{"compound": "F₆LiRbTi", "space_group": "P312, No. 149", "method": "vdW-DF-C09", "remark": "without LO-TO splitting", "highest-frequency Γ mode without LO–TO splitting [1/cm]": 606}
{"compound": "HgPb₂SeTe₂", "space_group": "I4/mmm, No. 139", "method": "AM05+U+SOC", "D(E) averaged from about 0.2 eV below to about 0.2 eV above E_F [states/eV per atom]": 0.212}
{"compound": "Ag₆Co", "space_group": "R-3m, No. 166", "method": "PET-OMat-S (machine-learned potential)", "minimum optical phonon frequency ω_min at the Γ point (imaginary modes negative) [1/cm]": 57.29}
{"compound": "BrPPbSr", "space_group": "R3m, No. 160", "system": "ε_[1-100] = +0.5%, uniaxial", "method": "vdW-DF-cx", "harmonic mean of the directional hole effective masses [m_0]": 0.718}